formula	symmetry	system	functional	remark	result
bare tetragonal SrTiO3(001), SrO-ended	-	ordered monolayer of the thiol C8H18S (R-SH → RS* + H*, R = octyl, H* on a surface anion)	rev-vdW-DF2	this kind of calculation missed its lab check; at one density or more, protons moved, so the layer isn't quite the equation's product	preferred areal density based on per-molecule energy (3.3 versus 4.95) 3.30 molecules/nm²
clean W(110)	-	N atom (in NH2; bonded to 2 H, and to 2 W of the surface) of the adsorbed product of the step NH3 → NH2* + H* (NH3 dissociates at a bond to H), adsorbed at an areal density of 0.88/nm²	RPBE ΔSCF on r2SCAN+rVV10 geometries	its lab check passed, but had no case like this; the product may have lower forms	N 1s core-level binding energy relative to EF (calibrated against one experimental peak) 398.27 eV
In-Ga-Zn oxide (amorphous, 1:4:1 metal atomic ratio)	-	O atom (bonded to 1 In and 2 Ga at 1.85 to 2.12 Å), melt-quench model no. 3, without defects	DFT-r2SCAN	such values missed their lab check; a learned potential made the glass	electric quadrupole coupling constant C_Q of the O-17 nucleus 5.60 MHz; electric-field-gradient (EFG) asymmetry η 0.51
substitutional boron on an nickel site in a-Ni₅₅W₄₅	-	avg. over sites	RPBE on r2SCAN geometries	not checked against measurements; a learned potential made the glass	substitutional energy with respect to bulk boron and bulk nickel 0.06 eV
α-aluminum oxide	-	Cd-on-Al substitution, charge +1, spin 1, about C3 symmetry, nucleus: O with 4 Al at 1.86 to 1.98 Å, 2.6 Å from the atom with the most spin, mean of 3 alike	DD-PBE0 on HSE06 geometries	-	isotropic ¹⁷O hyperfine constant A_iso -2.53 MHz; anisotropic ¹⁷O hyperfine coupling constant b (A∥ = a + 2b) -2.88 MHz; e²qQ/h for ¹⁷O 2.02 MHz; atomic spin population (Voronoi partitioning) 0.031 electrons
am-In₂O₃	-	O atom (bonded to 4 In at 2.20 to 2.34 Å), melt-quench model no. 6, without defects	DFT-r2SCAN	such values missed their lab check; a learned potential made the glass	electric quadrupole coupling constant C_Q of the O-17 nucleus -1.04 MHz; electric-field-gradient (EFG) asymmetry η 0.56
VN	P-6m2	Ca migration by the vacancy mechanism, on V's site, paired with a vacancy of V	RPBE on r2SCAN geometries	the same calculation in r2SCAN missed its lab check; a structure wasn't relaxed in its final electronic state	Q at fixed vacancy concentration 1.67 eV
WC (tungsten carbide)	No. 187	Rh diffusing by the vacancy mechanism, substitutional on the W site, paired with a W vacancy, chemical potentials limited by the elemental phases or spontaneous vacancy formation, competing compounds neglected	DFT-r2SCAN	this method missed its lab check; diffusion in real samples may be far faster	Ea for diffusion, equilibrium cv, W-rich 9.82 eV; Ea for diffusion, equilibrium cv, C-rich 9.36 eV
saddle-point configuration for an inward P hop at the Si-terminated TaSi₂(101̄2) surface	-	P coverage 1.0 atoms/nm², between the most stable subsurface sites at depths of up to 2.15 Å and 2.15–4.3 Å	rev-vdW-DF2	the saddle leads to a state with a displaced host atom	maximum host-atom displacement 0.87 Å; host deformation energy 4.31 eV
AlN in the flat-layer P6_3/mmc-type hexagonal structure (planarity imposed), 33.3% of cation sites occupied by Y	-	film constrained in plane to the (0001) net of the wurtzite phase, equibiaxial strain +3%, alloy modeled by one Al₃₂Y₁₆N₄₈ SQS	DFT-PBEsol	not checked against measurements	unit-cell parameter a 3.451 Å; c-axis lattice constant 4.628 Å
TiSi₂O₆ in non-crystalline form	-	reaction Ti-O + NH3 → Ti-NH2 + H-O of one molecule with one Ti-O bond, reactant complex, one representative bond of original length 1.93 Å between the attacked Ti (bound to 5 O) and the leaving O (bound to 3 Ti, at 92° and 128° to the bond)	r2SCAN+rVV10	a learned potential made the glass; other bonds change too	net atomic charge on the attacked Ti (Bader) 2.27 e; AIM charge on the departing oxygen atom -1.18 e; partial charge (Bader) on the molecule's N -1.27 e; Bader charge q(H) of the transferred atom 0.46 e
amorphous InZnO_x (In/Zn = 5/1)	-	Zn atom (bonded to 4 O; 3.33 Å from the defect) at an O vacancy holding one H (charge -1; as H on metal; the missing O was bonded to 3 In; nearest metals In at 1.9 Å, In at 2.0 Å, In at 3.4 Å, In at 3.5 Å and Zn at 3.5 Å)	DFT-r2SCAN	such values missed their lab check; a learned potential made the glass; it may ionize in a larger cell; metals trap two of the electrons, and in HSE06 such forms are almost never as stable as charge +1	⁶⁷Zn NMR quadrupolar coupling parameter C_Q 36.5 MHz; electric-field-gradient (EFG) asymmetry η 0.15
bilayer of PtSSe (S-Pt-Se from the bottom) on GaS with its upper layer shifted 1/6 of the cell's long diagonal from AbbA AbC stacking	-	notation read upward, anions as capital letters, coherently strained to a shared lattice, AbbA-BcA at 1/3	r2SCAN+rVV10	not checked against measurements	relative energy (AbbA BcA stacking taken as zero) 53.73 meV per unit cell; vertical separation between the closest atomic planes of neighboring layers 3.466 Å; potential step (top vacuum minus bottom vacuum) 625.0 mV
near-interface N-Si2 dangling bond in the Si₃N₄/Si(001) system	-	1.6 Å into the amorphous Si3N4 from interface 2, total charge -1, reaction: N-H → bare N + H in a nearby bond	DFT-r2SCAN	one path at one site in one model; the bonds that change differ from those named; the products have a lower arrangement; not checked against measurements	ETS − EFS 0.29 eV
monolayer Ge₂STe in the SnS structure, Ge and S on top, Ge and Te at the bottom	-	optimized from a polar starting geometry	HSE06 on r2SCAN+rVV10 geometries	not checked against measurements; another form is lower than the polar one	2D electric polarization in the plane of the sheet 456 pC/m; electric potential of the vacuum above relative to the vacuum below -0.015 V; cation effective charge over the full polar displacement 4.7 e
GaN	P63mc	recoiling Ga atom, wurtzite structure, bonded to 4 N, 192-atom cell at 0 K, kicked along [-0.52 1 -0.48 0.13], 41° from pointing at a bonded neighbour, on a line that passes 0.5 Å from the Ga atom 3.2 Å ahead, one trajectory after a recoil of 46.9 eV	r2SCAN molecular dynamics	-	PKA displacement at t = 5.93 fs 0.67 Å; PKA displacement at t = 7.94 fs 0.88 Å; PKA displacement at t = 12.11 fs 1.30 Å; PKA displacement at t = 17.77 fs 1.81 Å; PKA displacement at t = 26.19 fs 2.29 Å; PKA displacement at t = 39.23 fs 2.65 Å
bare amorphous InGaZnO₄ plus 7.7 HF/nm²	-	recoil ejection of InF from the surface, InF pushed outward along the surface normal as a whole, 3 In-O and 2 In-F bonds to the substrate, In 1.80 Å under the highest atom, 1.16 nm² surface cell, 0 K	r2SCAN molecular dynamics	not checked against measurements; a learned potential made the glass	residual outward E_trans of escaped InF₂(OH) (est., E_recoil = 9.772 eV) 1.40 eV; residual outward E_trans of escaped InF₂(OH) (est., E_recoil = 13.43 eV) 4.14 eV
C diffusion along the coincidence interface of Cu(111) with N-terminated wurtzite AlN(000-1)	-	13:9 supercell match, relative rotation 13.9°, with the strain (-2.2% and -2.2%) applied to AlN	RPBE	the same calculation in r2SCAN missed its lab check; an idealized interface; the cell's two interfaces act on each other across the thin layer	substitutional carbon energy relative to the most stable carbon state there 0.00 eV; energy of C in the interstitial position above its ground-state configuration there 0.05 eV
amorphous InZnO_x (In/Zn = 1/2)	-	O atom (bonded to 4 Zn; 3.27 Å from the defect) at interstitial H (charge -1; as a hydroxyl; nearest metals Zn at 2.4 Å, In at 2.5 Å, Zn at 2.6 Å, In at 2.7 Å and Zn at 2.7 Å)	DFT-r2SCAN	not checked against measurements; a learned potential made the glass; it may ionize in a larger cell; metals trap two of the electrons, and in HSE06 such forms are almost never as stable as charge +1; without the cell's charged background, about 0.2 eV higher per unit of positive charge; with the core hole its sign may differ	initial-state oxygen 1s core-electron binding energy minus its mean value in the film without defects 0.26 eV; initial-state O 1s core-level binding energy shift relative to the same atom in the defect-free structure 0.08 eV
monoclinic HfO2	P21/c	Ta on Hf's site next to interstitial N, charge -3, spin 1/2, about C1 symmetry, nucleus: N with 1 Ta at 2.10 Å, 3 Hf at 2.12 to 2.23 Å and 1 O at 2.38 Å, part of the defect, 2.1 Å from the atom with the most spin	r2SCAN on HSE06 geometries	-	atomic spin population (Voronoi partitioning) 0.035 electrons
a free-standing (010) film of 6 cation layers cut from polar orthorhombic (Pca21) HfO2	-	polar axis c, 2×1 cell, bare, doped with 2 Y for Hf and 1 O vacancy per 53 Å² cell, dopants in the outermost cation layer at the face with the higher vacuum level before doping	one-shot HSE06 on r2SCAN+rVV10 orbitals and geometries	not checked against measurements; the k-mesh can miss a band edge	IE on the side of the slab with the higher vacuum level before doping 7.12 eV; ionisation energy at the face with the lower vacuum level before doping 8.89 eV; χ, face with the higher vacuum level pre-doping 2.38 eV; χ at the face whose vacuum level was lower before doping 4.15 eV; computed band-gap energy (counting any surface states) 4.7 eV
bare (1̄11) surface of monoclinic ZrO₂	-	surface Zr atom (bonded to 6 O, and to Cl of the adsorbate; 1.3 Å below the adsorbate-free surface's top heavy atom; one of 4 alike) beside reacted PCl3 (split into Cl2P (on O and Zr) and Cl (on Zr)), adsorbed at an areal density of 0.75/nm²	PBEsol ΔSCF on r2SCAN+rVV10 geometries	its lab check passed, but had no case like this; its calibration, in a metal, may not carry over; other products may be lower; less sure for a transition metal in a compound	Zr 3d5/2 core-level binding energy (CLBE, from the surface's pre-adsorption vacuum level, aligned to one measured peak) 186.50 eV
cubic zinc sulphide	-	Si-on-Zn substitution	DD-RSH-CAM	a charge may not be stable	(0/-1) thermodynamic transition level above the valence band edge 4.06 eV; (0/-1) thermodynamic transition level below the conduction band edge 0.04 eV
MoP	P-6m2	O migration by the interstitial mechanism, in the fastest direction, nearly isotropic, under 1 bar of O2, as if the solution stayed dilute and no compound formed	r2SCAN + harmonic transition-state theory	not checked against measurements	log₁₀ of the permeability Φ (atoms m⁻¹ s⁻¹) at 100 °C -17.1; log₁₀ of the permeability Φ (atoms m⁻¹ s⁻¹) at 400 °C -1.3; log₁₀ of the permeability Φ (atoms m⁻¹ s⁻¹) at 800 °C 6.1